Computed values

Crystal, Space group, System, Theory, Remark, Bulk modulus B [GPa], experiment
monoclinic Ge3C, C2/m, -, PET-OMat-S (machine-learned potential), -, 92, -
wurtzite aluminium antimonide, -, lattice parameters set to GaSb values, r2SCAN meta-GGA, -, 62, "unstrained AlSb (F-43m): bulk modulus 59.2 GPa (298 K, adiabatic)"
tetragonal Tl2ClBr, P4/mmm, -, SevenNet-0 (machine-learned potential), -, 18, -
orthorhombic Fe2CoCu, Cmmm, -, EAM (force field), -, 131, -
monoclinic In4PAsSb2, Pm, -, PET-OMat-S (machine-learned potential), -, 44, -
trigonal MgHgSeTe, P3m1, -, PET-MAD-S 1.6 (machine-learned potential), -, 40, -
rhombohedral BiRuO3, R3c, -, DFT (PBEsol), -, 187, -
α-elemental iron, -, -, LAK, doubtful, 153, "bulk modulus 173 GPa (single crystal, from single-crystal elastic constants)"